Computed values

At the r²SCAN level, Fe5Ga (Cmmm) shows a shear modulus G of 60 GPa and a Young's modulus of elasticity of 160 GPa.
According to r²SCAN, Ni7Cu3 (C2/m) (remark: 72% if the elements aren't told apart) has a surface area fraction of the dominant form on the equilibrium crystal shape of 38 %.
According to r²SCAN, the (011) face of Ca16TiGe15O48 (P-1) has a surface energy of 1.35 J/m2.
At the r2SCAN+rVV10 level, Ta4BeAl (I422) shows a shear modulus G of 130 GPa and a Young's modulus of elasticity of 321 GPa.
At the r²SCAN level, a dilute Ni solute in W7Mo (R-3m) shows an E_sol(Ni) of 1.17 eV, an E_sol(Ni) at the solubility limit of 1.26 eV and a volume change per Ni solute atom of -3.8 Å³.
At the the study of adsorption in HSE06+D4 (starting from r2SCAN+rVV10's structures) level, the (10-2) face of Bi3SbS6 (P21/m) shows a CO adsorption energy (HSE06+D4) of -0.13 eV.
At the r²SCAN level, Nb3Be2B2 (Immm) shows a shear modulus G of 190 GPa and a Young's modulus of elasticity of 446 GPa.
According to r²SCAN, Th2Au2Cd (P4/mbm) has a magnetic moment per atom of 0.00 μB per atom.
At the HSE level, barium superoxide (C2/c) shows a computed band gap Eg of 0.16 eV.
At the r2SCAN+rVV10 level, CaGa2As2O7 (R32) shows a formation energy per atom of -2.00 eV atom⁻¹.
According to r²SCAN, Fe5B2 (C2/c) has an incompressibility of 199 GPa.
According to the study of doping limits (r2SCAN, against HSE06's band edges), calcium cyanamide (R-3m) has an EF − EV at the p-type doping limit of 0.97 eV and an n-type pinning energy below the CBM of 0.00 eV.
At the r²SCAN level, ScCuSn (P63mc) shows an incompressibility of 93 GPa.
At the RPA, on RPBE's structures level, the (001) face of TmPd6Bi (P4/mmm) shows a ΔE_H* (RPA) of -0.58 eV, a RPA adsorption energy of CO of -1.12 eV and an atomic hydrogen adsorption energy minus CO adsorption energy within the random-phase approximation (RPA) of 0.54 eV.
At the r2SCAN+rVV10 level, Pb27TiSn8Te36 (Pmm2) shows an incompressibility of 40 GPa.
According to r2SCAN+U, mcbirneyite (copper(II) orthovanadate) has a ΔG_OH* of 1.81 eV, a η_OER of 0.79 V, a ΔG_O* − ΔG_OH* of 2.02 eV and an absolute difference between 1.6 eV and the free energy change of the OH-to-O step of 0.42 eV.
At the r2SCAN+rVV10 level, GdZnAlGe2 (P3m1) shows an incompressibility of 80 GPa.
According to r²SCAN, inverse perovskite strontium lithium hydride (Pm-3m) has a shear modulus G of 49 GPa and a Young's modulus of elasticity of 108 GPa.
According to r²SCAN, Cu2ZnSiTe2S2 (C2) has a mass per unit volume of 5.09 g/cc, an energy relative to the most stable decomposition products of 77 meV atom⁻¹ and an atomisation energy per atom of 3.43 eV atom⁻¹.
According to r2SCAN+U+rVV10, hexagonal strontium manganite (P63/mmc) has a formation energy per atom of -2.57 eV atom⁻¹.
According to r²SCAN, U3Fe6Ge2 (Im-3m) has a magnetic moment per atom of 0.43 μB per atom.
According to r²SCAN, Zr16NiAs15 (Im-3m) has a shear modulus G of 70 GPa and a Young's modulus of elasticity of 176 GPa.
At the r²SCAN level, the (10-10) face of CoZnSb2 (P-3m1) (without spin polarization) shows a work function Φ of 4.47 eV.
At the r²SCAN level, the (10-10) surface of MnFeAl (P63/mmc) (remark: perhaps lowered by a distortion) shows a surface energy of 2.28 J/m2.